Simulation summary

* Mg7Ga5 (C2/m): DFT-r2SCAN volume 19.7 Å³ per atom
* Ta3Se4 (P63/m): DFT-r2SCAN mean interband ε2 from 800 to 2500 nm 5.4
* FeNiIr2 (I-4m2): DFT-r2SCAN absorption of a small sphere in water (400 to 700 nm) 7.7 μm²/μm³, absorption of a small sphere in water (700 to 1350 nm) 2.8 μm²/μm³
* Y4PSe2S (P2/m): DFT-r2SCAN shear modulus 53.4 GPa, Young's modulus 133 GPa, Poisson ratio 0.24, density 5.20 g/cm³, hydrostatic bulk modulus 86.1 GPa, universal anisotropy index 0.95
* Zr2Rh2Ga3 (C2/m): DFT-r2SCAN states at the Fermi level 0.47 per eV per atom
* SrZnPBr (R-3m): r2SCAN+rVV10 field gradient Vzz (Sr) -1.07 ×10²¹ V/m², field gradient's asymmetry (Sr) 0.00, quadrupole coupling size (Sr) 7.86 MHz, highest NQR line (Sr) 1.31 MHz, field gradient Vzz (Zn) -0.22 ×10²¹ V/m², field gradient's asymmetry (Zn) 0.00
* Mg2NbRh3 (P-3m1): DFT-r2SCAN unscreened plasma energy of free electrons 2.51 eV, least unscreened plasma energy over polarisations 2.44 eV, lowest plasmon 13.98 eV, sunlight absorbed by an opaque piece 43 %, daylight through a 10 nm film 20 %, width of hyperbolic range 0.00 eV
* LiZnGaF6 (P42nm): DFT-HSE06 computed band gap 7.48 eV
* LuNi2Si2 (I4/mmm): DFT-r2SCAN bulk modulus 153 GPa
* C7H6AgF3N4O3S (P21): r2SCAN+rVV10 mean Bader charge (Ag) 0.62 e, mean Bader charge (C) 0.53 e, mean Bader charge (O) -1.39 e, mean Bader charge (N) -0.81 e, mean Bader charge (H) 0.27 e, mean Bader charge (S) 3.51 e
* Ba4Y3F17 (P1): DFT-r2SCAN energy above hull 0.0 meV/atom, cohesive energy 5.85 eV/atom, density 5.27 g/cm³
* Sr2ZnGa (P21/m): DFT-r2SCAN wavelength (dip in reflectance) 480 nm, reflectance (dip in reflectance) 42 %